DFT results

We ran r2SCAN-L on RuGa2 (Fddd) (under biaxial strain of +2% in the (100) plane, other dimensions fixed) (remark: doubtful: the gap is so narrow that the bands may be crossed or inverted) and found that its theoretical Eg (direct) is 1.017 eV.

We ran hybrid DFT (HSE06) on rhombohedral lanthanum gallate (R-3c) (under uniaxial strain of -1% in the [0001] direction) and found that its theoretical Eg (direct) is 5.576 eV. Measurements on unstrained LaGaO3 (orthorhombic perovskite, Pnma) find a band gap of 4.4 eV.